formula & case & theory & remark & 298 K reaction entropy at 1 bar [J/(mol K)] & change in zero-point energy on reaction [kJ mol⁻¹] \\
\hline
gas-phase ligand exchange Ir(acac)(CO)2 + Al(CH3)3 → Ir(CH3)(CO)2 + Al(acac)(CH3)2 & acac: acetylacetonate & ωB97X-D3(BJ) & - & 17.4 & -0.7 \\
gas-phase reaction MoOCl4 + cyclo[CH2SiH2CH2SiH2] → MoO(CH2SiH2CH2SiH2Cl)Cl3 & second reactant: a molecular model of a carbosilane ring of two Si; surface modeled: a low-k organosilicate & ωB97X-D3(BJ) & - & -156.2 & 8.8 \\
gas-phase reaction InCl₃ + HI → InCl₂I + HCl & - & ωB97X-D3(BJ) & - & 5.7 & 2.3 \\
oxidative addition [Rh(Me-amd)(CO)₂] + NH₃ → [RhH(Me-amd)(NH₂)(CO)₂] in the gas phase & Me-amd: N,N'-dimethylacetamidinate & ωB97X-D3(BJ) & a species has a lower, rearranged form & -158.8 & 2.0 \\
gas-phase reaction RuO4 + Si(NH2)3 → RuO3 + Si(O)(NH2)3 & second reactant: a molecular model of a K centre, which is a threefold Si with an unpaired electron; surface modeled: silicon nitride & ωB97X-D3(BJ) & the pair has a much lower bound form, so the molecule may stay on the site instead & 21.0 & -2.7 \\
the gas-phase ligand exchange MoOCl3 + Al(CH3)3 → MoO(CH3)Cl2 + Al(CH3)2Cl & - & ωB97X-D3(BJ) & - & -2.1 & 3.8 \\
gas-phase formation of NbBr₄I and AlBrI₂ from NbBr₅ and AlI₃ via ligand exchange & - & ωB97X-D3(BJ) & - & 17.7 & 0.0 \\
the gas-phase oxidative addition MoCp2 + NH3 → MoH(NH2)Cp2 & - & ωB97X-D3(BJ) & - & -171.4 & 9.6 \\
gas-phase addition pathway from Ta((CH₃)₃CN)(N(CH₃)₂)3 + NH₃ to Ta((CH₃)₃CNH)(N(CH₃)₂)3(NH₂) & - & ωB97X-D3(BJ) & - & -158.5 & 10.3 \\
gas-phase reaction Mo(CO)5 + Si(OH)2(OSiH3)2 → MoH(OSi(OH)(OSiH3)2)(CO)5 & second reactant: a molecular model of a geminal silanol; surface modeled: silica & ωB97X-D3(BJ) & - & -194.6 & -4.4 \\
gas-phase reaction Si(OCH3)3(CH2CH2CH3) + Si(O)(OSiH3)3 → Si(OCH3)3(CH2CHCH3) + Si(OH)(OSiH3)3 & second reactant: a molecular model of a non-bridging oxygen, which is an Si-O radical; surface modeled: silica & ωB97X-D3(BJ) & - & 5.3 & -8.3 \\
the gas-phase oxidative addition CuCl + SiH2Cl2 → Cu(SiH2Cl)Cl2 & - & ωB97X-D3(BJ) & a species has a lower, rearranged form; a species is a high-lying triplet, not what would really form & -103.4 & -3.4 \\
gas-phase formation of MoOClF₃ and SiH₂ClF from MoOF₄ and SiH₂Cl₂ via ligand exchange & - & ωB97X-D3(BJ) & - & 16.2 & 0.5 \\
reaction Al(CH₃)₂Cl(g) + SiH₄(g) → Al(SiH₃)(CH₃)₂(g) + HCl(g) & - & ωB97X-D3(BJ) & - & 18.1 & -5.4 \\
gas-phase reaction MoOCl4 + Si(OCH3)(OSiH3)3 → MoO(CH3O)Cl3 + SiCl(OSiH3)3 & second reactant: a molecular model of a methoxy group; surface modeled: silica & ωB97X-D3(BJ) & - & 9.1 & -0.2 \\
homogeneous gas reaction of Ru(C₆H₆) with N₂O yielding RuO(C₆H₆) and N₂ by transfer of an oxygen atom & - & ωB97X-D3(BJ) (ωB97X-V for some structures) & - & 4.0 & -2.0 \\
gas-phase protolysis Pt(MeCp)(CH3)3 + HN(CH3)2 → Pt(N(CH3)2)(MeCp)(CH3)2 + CH4 & - & ωB97X-D3(BJ) & - & -59.4 & -4.4 \\
gas-phase insertion pathway from WOCl₄ + SiH₂ to WO(SiH₂Cl)Cl₃ & - & ωB97X-D3(BJ) & - & -149.3 & 17.6 \\
gas-phase formation of TiHCl₃ and SiHCl₃ from TiCl₄ and SiH₂Cl₂ via ligand exchange & - & ωB97X-D3(BJ) & - & 11.8 & -3.9 \\
gas-phase silylation Pt(MeCp)(CH3)3 + SiH4 → Pt(MeCp)(SiH3)(CH3)2 + CH4 & - & ωB97X-D3(BJ) & - & -12.6 & 6.3 \\
the gas-phase reaction Hf(CH3O)3Cp + Si(NH2)4 → Hf(CH3O)3(NH2) + Si(NH2)3(cyclo[CHCHCHCHCH]) & second reactant: a molecular model of an amino group; surface modeled: silicon nitride & ωB97X-D3(BJ) & - & 53.1 & -10.2 \\
gas-phase protolysis Ni(CH2CHCH2)Cp + N2H4 → Ni(CH2CHCH2)(NH2NH) + CpH & - & ωB97X-D3(BJ) & - & 6.3 & -1.9 \\
gas-phase formation of WO(CH₃)Cl₃ and Al(CH₃)₂Cl from WOCl₄ and Al(CH₃)₃ via ligand exchange & - & ωB97X-D3(BJ) & - & 13.5 & 4.8 \\
gas-phase insertion pathway from AlF₃ + SiCl₂ to Al(SiCl₂F)F₂ & - & ωB97X-D3(BJ) & - & -142.4 & 6.1 \\
the gas-phase reaction HfCp2Cl2 + cyclo[OSiH2OSiH2OSiH2] → Hf(OSiH2OSiH2OSiH2Cl)Cp2Cl & second reactant: a molecular model of a siloxane ring of three Si; surface modeled: silica & ωB97X-D3(BJ) & - & -153.5 & 0.1 \\
gas-phase reaction Zr(N(CH3)2)4 + Si(OH)(NH2)3 → Zr(OSi(NH2)3)(N(CH3)2)3 + HN(CH3)2 & second reactant: a molecular model of a silanol on nitride; surface modeled: silicon nitride & ωB97X-D3(BJ) & the new group bends back onto the metal, which a surface may not allow & -27.3 & 7.9 \\
the gas-phase reaction HfCpCl3 + Si(OH)(NH2)3 → Hf(OSi(NH2)3)CpCl2 + HCl & second reactant: a molecular model of a silanol on nitride; surface modeled: silicon nitride & ωB97X-D3(BJ) & - & -48.6 & -10.0 \\
protonolysis reaction TaCl₅ + (CH₃)₂NNH₂ → Ta(CH₃N(CH₃)NH)Cl₄ + HCl in the gas phase & - & ωB97X-D3(BJ) & - & -23.3 & -12.2 \\
vapor-phase oxidative addition (OA) step CoCl₂ + NH₃ → CoH(NH₂)Cl₂ & - & ωB97X-D3(BJ) & a species has a lower, rearranged form; a species is a high-lying doublet, not what would really form & -129.3 & -3.8 \\
gas-phase formation of PtHCl(CO)₂ and AlH₂Cl from PtCl₂(CO)₂ and AlH₃ via ligand exchange & - & ωB97X-D3(BJ) & - & 27.5 & 6.8 \\
gas-phase oxidative addition Ru(Me-amd)2(CO) + H2O → RuH(Me-amd)2(OH)(CO) & Me-amd: N,N'-dimethylacetamidinate & ωB97X-D3(BJ) & - & -176.6 & 8.4 \\
the gas-phase silylation RhCp(CO)2 + SiH4 → Rh(SiH3)(CO)2 + CpH & - & ωB97X-D3(BJ) & - & 40.7 & 4.3 \\